- IrPt4Al2Si (space group Pbam): r²SCAN ΔHf -0.79 eV per atom
- NaMgSb (space group F-43m): r²SCAN theoretical density 3.36 g cm⁻³, decomposition energy ΔEd (compound minus competing phases) 68 meV per atom, cohesive energy 2.37 eV per atom